First-principles data

| Formula | Space group | Method | Static dielectric constant ε_0 |
|---|---|---|---|
| GeMg6O8 | Fm-3m, No. 225 | r2SCAN | 9 |